First-principles data

YZnSn2 (P4/mmm); r2SCAN meta-GGA; Fermi-level density of states g(EF) in the presence of SOC: 0.47 per eV per atom